Compound	Symmetry	System	Theory	Remark	Result
the reaction Al(CH3)BrCl* → AlBrCl* + CH3* on Al-terminated Al3Ta(110)	-	-	r²SCAN+rVV10//rev-vdW-DF2	the same calculation in rev-vdW-DF2 missed its lab check; the saddle has no imaginary mode on a rigid slab	activation energy (E_a) relative to the adsorbed reactant state 0.80 eV; apparent activation energy relative to the gas-phase reactant -1.38 eV
amorphous InGaZnO4	-	O atom (bonded to 2 In and 1 Zn; 2.97 Å from the defect) at interstitial H (charge +1; as a hydroxyl; nearest metals Zn at 2.3 Å, In at 2.5 Å, In at 2.6 Å, Ga at 2.8 Å and Zn at 3.0 Å)	HSE06 on r²SCAN geometries	such values missed their lab check; a learned potential made the glass	C_Q (e²qQ/h) of ¹⁷O 5.97 MHz
N_O in a-In2O3	-	n-type limit (E_F at the CBM), ½N2 and ½O2 reservoirs, O site with pre-defect bonds to In of 2.06, 2.13, 2.21 and 2.44 Å	HSE06 hybrid DFT	a learned potential made the glass; not checked against measurements, and a related check on crystals missed; one site in one model	formation energy in charge state +1 4.93 eV; formation energy in charge state -1 4.25 eV
H-terminated Si(111) (one H per surface Si atom)	-	ordered monolayer of the alkene C6H12 (Si-H* + R-CH=CH2 → Si-CH2CH2R*, R = butyl), molecular coverage 3.91 nm⁻², 2 per periodic cell	rev-vdW-DF2	-	number of gauche defects in the tails 0 per cell; average number of bonds to the surface 1 per molecule; average adsorbate–substrate bond length d(C–Si) 1.92 Å
freestanding ZrO2 membrane with (101) faces and 8 cation layers, derived from the polar oIII polymorph (Pca2_1)	-	P along c, adsorption of 1 NH2⁻ on the P+ surface and 1 H⁺ on the P− surface per 37 Å²	HSE06 on r²SCAN+rVV10 geometries	not checked against measurements; sensitive to the arrangement of H	vacuum level offset ΔE_vac (positive polar face minus negative polar face) 0.25 eV; shift in bulk-based ionization potential from the bare-slab value (averaged over both surfaces) -0.57 eV
an adlayer of NH3 on Si-terminated C54-TiSi2(111)	-	1.36 nm² cell	r²SCAN+rVV10//rev-vdW-DF2	not checked against measurements	mean adsorption energy (per adsorbate, negative for favorable adsorption) at a surface density of 0.7 nm⁻² -0.77 eV; mean adsorption energy (per adsorbate, negative for favorable adsorption) at a surface density of 2.9 nm⁻² -0.57 eV; mean adsorption energy (per adsorbate, negative for favorable adsorption) at a surface density of 4.4 nm⁻² -0.46 eV
CoP3	Im-3	-	r²SCAN+rVV10//rev-vdW-DF2	not checked against measurements	enthalpy of formation at 298 K from solid Co and black phosphorus (harmonic approximation) -0.529 eV per atom
gaseous AlMe3(NHMe2)	-	name: (dimethylamine)trimethylaluminium	r²SCAN-D4//ωB97X-D3(BJ)	not checked against measurements	vertical IP 8.41 eV; ionization energy (adiabatic) 7.62 eV
Zr5Pb3	P63/mcm, hexagonal	r2SCAN-relaxed structure	HSE06 hybrid DFT	-	a-axis ρ₀λ figure of merit in the constant-mean-free-path approximation 36.8 ×10⁻¹⁶ Ω m²; ρλ along the c axis at constant λ 21.6 ×10⁻¹⁶ Ω m²; constant-mean-free-path ρλ (harmonic mean over the three principal axes) 29.8 ×10⁻¹⁶ Ω m²
hydrogenated amorphous silicon carbon nitride (SiCN:H) with 39 at.% H (model composition Si36N22C28H54)	-	reaction Si-CH3 + HCl → Si-Cl + CH4 of one molecule with one Si-CH3 bond, a single 1.87 Å bond, picked for its low TS energy, between the attacked Si (bound to 1 N, 3 C) and the leaving C (bound to 3 H, 1 Si, angles to the bond 111°, 111°, 112°)	PBE0-D3(BJ) on r²SCAN+rVV10 geometries	the glass is a bond-switching model; the highest of 2 saddles; a higher saddle may lie on the way	computed transition-state band gap at Γ 5.38 eV
amorphous mixed oxide of indium, gallium and zinc in the atomic proportions 1:3:2	-	O atom (neighbours Ga at 1.89 Å (which has 3 O), Zn at 1.98 Å (4 O), Zn at 2.06 Å (5 O), Zn at 2.08 Å (5 O); 2.72 Å from the defect) at an O vacancy (charge 0; the missing O was bonded to 3 Ga; nearest metals Ga at 1.4 Å, Ga at 1.6 Å, Ga at 3.3 Å, Zn at 3.3 Å and Zn at 3.3 Å)	LAK on r²SCAN geometries	such values missed their lab check; a learned potential made the glass	C_Q (e²qQ/h) of ¹⁷O 3.06 MHz; EFG tensor asymmetry 0.21
SiON wet-etch step in which HF2⁻ cleaves the Si-N bond of the model cluster Si(OSiH3)3-NHSiH3 in water	-	associative attack at 1 molar etchant, with 3 more water molecules included explicitly	LC-ωPBE-D3(BJ)/SMD//B3LYP-D4	this method missed its lab check	Gibbs free energy of the reactant complex relative to the separated reactants at 25 °C 33.0 kJ mol⁻¹; Gibbs energy of activation Δ‡G for TS1 measured from the isolated reactants (formation of the Si-F bond, 25 °C) 54.0 kJ mol⁻¹; Gibbs energy change from the separated reactants to the first intermediate (adduct) at 25 °C 36.5 kJ mol⁻¹; ΔG‡(TS2, H transfer) measured from the separated reactants at 25 °C 45.7 kJ mol⁻¹; ΔG(IM2) relative to isolated reactants (adduct, T = 25 °C) 14.0 kJ mol⁻¹; TS3 free energy vs. free reactants (Si-N bond rupture, 25 °C) 29.6 kJ mol⁻¹